Computed values

Be2TeO [Cmmm] by TM (remark: doubtful: the cell and its end members may not have kept one structure) => energy relative to the composition-weighted average of BeO and BeTe in their P42/mnm forms 396.1 meV per atom
Be4TeO3 [Amm2] by r2SCAN (remark: doubtful: the cell and its end members may not have kept one structure) => energy relative to the composition-weighted average of BeO and BeTe in their P42/mnm forms 663.7 meV per atom